Calculated properties

B2GP-PLYP-D3(BJ)//ωB97X-D3(BJ) run on gas-phase dissociative electron attachment e⁻ + NbCl4(NEtMe) → NbCl4⁻ + NEtMe (remark: not checked against measurements) finished: reaction threshold energy from thermochemistry at 0 K = 0.27 eV
r2SCAN-D4//ωB97X-D3(BJ) run on MoO₂Cl(thf)⁺ + Cl dissociative-ionization channel of gas-phase MoO₂Cl₂(thf) (one electron in, 2 electrons out), thf: tetrahydrofuran (remark: not checked against measurements) finished: reaction threshold energy from thermochemistry at 0 K = 10.36 eV
r2SCAN-D4//ωB97X-D3(BJ) run on gas-phase dissociative electron attachment e⁻ + Sc(OH)(OiPr)2 → Sc(OiPr)2⁻ + OH (remark: not checked against measurements) finished: reaction threshold energy from thermochemistry at 0 K = 4.74 eV
CCSD(T)//ωB97X-D3(BJ) run on gas-phase dissociative ionization e⁻ + AsH2(SMe) → AsH2 + SMe⁺ (rearranged) + 2 e⁻ (remark: not checked against measurements) finished: reaction threshold energy from thermochemistry at 0 K = 10.29 eV